When SrH₂SeS [P3m1, no. 156] is calculated with r2SCAN+D3(BJ), the highest zone-center phonon frequency of the computed cell is 2670 cm^-1 and the mixing energy relative to SrH₂S₂ and SrH₂Se₂ in the P3̄m1 structure is 1.169 meV per atom.
We ran rSCAN on MgScAg₂ [Fm3̄m, no. 225] (at the lattice parameters of MgScCu₂) and found that its D(E) averaged from about 0.2 eV below to about 0.2 eV above EF is 0.520 states/eV per atom and its mean Fermi velocity ⟨vF⟩ is 6.117 10⁵ m/s.
When KRbLaYTe₄ [P2/m, no. 10] (ε_biax = +0.8% in the (001) plane) is calculated with SOGGA, the softest optical mode frequency at q = 0 (negative if unstable) is 44.42 cm^-1.
When ScAgSSe [Cm] is calculated with WC (remark: doubtful: it includes the strain energy of another functional's geometry), the ΔEf is -1.17 eV atom⁻¹.
When LaLu₃N₂Se₂F₂ [Cm, no. 8] ((010) plane strained biaxially by +1%, remaining dimensions unchanged) is calculated with PBEsol, the softest optical mode frequency at q = 0 (negative if unstable) is 63.35 cm^-1, the mean high-frequency relative permittivity is 6.197 and the orientationally averaged refractive index in the long-wavelength limit is 2.489.
We ran RPA@r2SCAN on Ba2ZrSnO6 [Fm-3m] (remark: doubtful: the cell and its end members may not have kept one structure) and found that its mixing energy relative to BaSnO₃ and BaZrO₃ in the Pm3̄m structure is -28.17 meV per atom.
When Sr₂ScLaIr [P4/mmm, no. 123] is calculated with r2SCAN, the D(E) averaged from about 0.2 eV below to about 0.2 eV above EF is 1.237 states/eV per atom, the Drude plasma energy ħω_p averaged over directions is 2.409 eV, the bare in-plane plasma frequency ωp,ab is 2.485 eV, the c-axis unscreened plasma energy is 2.249 eV, the (ρλ)_avg over directions is 28.45 10⁻¹⁶ Ω m² and the resistivity–mean free path product in the basal plane is 26.93 10⁻¹⁶ Ω m².
When Rb₂AuCl [R3m, no. 160] is calculated with HSE06, the V/N is 40.7 Å³/atom.
When CsAlSi [P6₃/mmc, no. 194] is calculated with PBEsol, the C44 is 12.63 GPa, the Poisson's ratio νH in the Hill approximation is 0.225, the polycrystalline longitudinal elastic wave velocity vl is 4.338 km s⁻¹, the aggregate shear-wave velocity VS is 2.584 km s⁻¹ and the θD from elastic constants is 269.0 K.
When KLaCs₂I₆ [R3, no. 146] (at the lattice parameters of KLaTl₂I₆) is calculated with TASK, the theoretical lowest direct bandgap is 4.455 eV.
We ran PBEsol on Li₂InCl₃ [P4̄m2, no. 115] (at a pressure of 4 GPa) (remark: without LO-TO splitting) and found that its highest-frequency Γ mode without LO–TO splitting is 493 cm^-1.
When Y₃InS₆ [R3, no. 146] is calculated with r2SCAN (remark: without LO-TO splitting), the highest-frequency Γ mode without LO–TO splitting is 328 cm^-1.